First-principles data

| Compound | Symmetry | Case | Method | Remark | Ionization potential [eV] |
|---|---|---|---|---|---|
| AlV₄Se₈(001) | F-43m, #216 | 5.0 Å film | HSE06 | doubtful: the cells may be in different spin or electronic states, so their differences needn't come from the stated change | 6.24 |
| LaCuS2 | P3m1 | (11-20) surface, 12.1 Å film | PBEsol+D3(BJ) | - | 4.07 |